First-principles data

r2SCAN run on Al occupying a Si site at the coincidence-site-lattice Σ5 (310)[001] symmetric tilt boundary in fluorite NiSi2, area per solute atom of 0.92 nm² (remark: not checked against measurements) finished: lowest segregation energy, referenced to a substitutional site in bulk NiSi2 (negative values favour segregation) = 0.03 eV